DFT results

[DFT-r2SCAN] orthorhombic RbSn3As3 (Pnma), (001) facet: r²SCAN adsorption energy E_ads of molecularly adsorbed H2 = -0.06 eV
[DFT-HSE06] alpha-LiSiON: calculated Eg^dir = 7.20 eV
[the study of adsorption in HSE06 (starting from r2SCAN's structures)] monoclinic Ag2NiF4 (P21/c), (100) facet: ΔE_ads(H2O) at the HSE06 level = -0.55 eV
[DFT-r2SCAN] L12 MnPt3 (Pm-3m), (111) surface: WF = 5.13 eV
[DFT-r2SCAN] tetragonal HoPt2Si2 (P4/nmm): mass density = 11.95 g/cc, energy relative to the most stable decomposition products = -58 meV atom⁻¹, density of states at the Fermi energy = 0.44 per eV per atom
[DFT-r2SCAN] orthorhombic VW (Cmmm), (101) facet: specific surface energy = 3.40 J m⁻²
[r2SCAN+U] monoclinic CaNi7Ge12O32 (Cm): formation energy from the elements = -1.75 eV/atom
[r2SCAN+rVV10] orthorhombic AlGeP (Imm2): mean atomic volume = 21.3 Å3/atom
[r2SCAN+rVV10] triclinic Hf7SiO16 (P1): shear modulus = 76 GPa, Young's modulus E = 201 GPa
[DFT-r2SCAN] NiZnGa (Pnma): mean atomic volume = 12.9 Å3/atom
[band alignment (HSE06, as a correction to r2SCAN+rVV10)] tetragonal Sr2CaZr3O9 (P4/mmm), (001) facet (remark: a learned potential puts a cut that couldn't be used 0.48 J/m² lower; the crystal distorts in a learned potential): minimum band offset relative to GaAs (HSE06) = 0.24 eV, hole barrier height Φh from GaAs (HSE06, most stable facet) = 0.24 eV, E_CBM − E_CBM(GaAs) for the most stable facet in HSE06 = 3.20 eV
[DFT-r2SCAN] orthorhombic Sm3Ir (Pnma): formation energy from the elements = -0.56 eV/atom
[DFT-r2SCAN] Nb2BeSi (P21/m): shear modulus = 138 GPa, Young's modulus E = 334 GPa
[DFT-r2SCAN] orthorhombic Zr3BN (Cmcm): crystal elongation from the Wulff construction = 1.06, Wulff shape flatness = 1.063, surface area fraction of the dominant form on the equilibrium crystal shape = 28 %, average surface energy of the equilibrium crystal shape = 2.03 J m⁻², energy of formation of a 5 nm nanocrystal = -0.828 eV/atom, sphericity (Wulff construction) = 0.93
[DFT-r2SCAN] MnIrO4 (I41md), (100) surface: WF = 6.44 eV
[DFT-r2SCAN] orthorhombic Zr3N4, Mg_i defect: volume change on inserting one Mg atom = 10.9 Å³, Mg-induced change in net cell magnetic moment (one atom added) = 0.00 Bohr magnetons
[DFT-r2SCAN] orthorhombic YMg5Pd6 (Cmmm), (120) facet: specific surface energy = 1.24 J m⁻²
[r2SCANh] NbO(AsO4) (P4/n): mean atomic volume = 12.5 Å3/atom
[an optimally tuned hybrid (PBE-based, with a spin-orbit correction)] ZnBeO2 (Pna21): calculated direct–fundamental bandgap difference (optimally tuned hybrid functional) = 0.00 eV
[r2SCAN+D4] rhombohedral YCl (R-3m): bulk modulus B = 25 GPa
[DFT-r2SCAN] monoclinic Cu2CdSnTe3S (Cm), (010) facet (remark: on (010), next to Cu): r2SCAN activation energy for dissociation of adsorbed H2 = 0.84 eV, DFT-r2SCAN reaction barrier for H2 dissociation starting from the free molecule and clean surface = 0.764 eV, transition-state (TS) energy for H2 splitting at the r2SCAN level = 0.76 eV
[DFT-PBEsol] orthorhombic ScRhSb (Pnma): mass density = 7.97 g/cc, energy relative to the most stable decomposition products = 22 meV atom⁻¹, density of states at the Fermi energy = 0.48 per eV per atom
[DFT-r2SCAN] Cu2Au5In (I4/mmm), neutral Cu vacancy: total magnetic moment difference (cell with one vacancy minus perfect cell) = 0.00 Bohr magnetons
[DFT-r2SCAN] orthorhombic Ta2Rh5Ge (Pbam): average energy of a set of vacancies = 0.61 eV